Computed values

According to r2SCAN, an O atom (bonded to 1 In and 2 Ga; 2.76 Å from the defect) at interstitial H (charge -1; as a hydroxyl; nearest metals Ga at 2.3 Å, Zn at 2.3 Å, In at 2.6 Å, Ga at 2.8 Å and Ga at 3.0 Å) in amorphous In-Ga-Zn oxide (In:Ga:Zn = 1:2:1) (remark: not checked against measurements; a learned potential made the glass; it may ionize in a larger cell; metals trap two of the electrons, and in HSE06 such forms are almost never as stable as charge +1; without the cell's charged background, about 0.2 eV higher per unit of positive charge; with the core hole its sign may differ) has an initial-state contribution to the O 1s binding energy shift from the average over O atoms in the defect-free film of 0.30 eV and a defect-induced initial-state shift in the O 1s binding energy of the same atom of 0.07 eV. According to r2SCAN, an O atom (bonded to 1 In and 2 Ga; to 2 In and 2 Ga without the defect; 2.85 Å from the defect) at interstitial H (charge -1; as H on metal; nearest metals Ga at 1.5 Å, In at 2.3 Å, In at 2.5 Å, In at 3.3 Å and Ga at 3.4 Å) in amorphous In-Ga oxide (In:Ga = 3:1) (remark: not checked against measurements; a learned potential made the glass; usually not the lowest form at this charge; includes a lasting rearrangement of the glass; without the cell's charged background, about 0.2 eV higher per unit of positive charge; with the core hole its sign may differ) has an initial-state contribution to the O 1s binding energy shift from the average over O atoms in the defect-free film of 0.28 eV and a defect-induced initial-state shift in the O 1s binding energy of the same atom of -0.19 eV.